First-principles data

When the reaction O-H* + ZrCl4 → O-ZrCl3* + HCl (first ligand exchange) on hydroxylated α-Al2O3(0001), with 15.3 bridging OH per nm² (1.37 nm² cell) is calculated with r2SCAN+rVV10 (remark: not checked against measurements), the adsorption energy of the reactant before it reacts (negative values mean binding) is -2.69 eV and the energy of reaction from isolated reactants to isolated products, at the best site identified is -1.80 eV.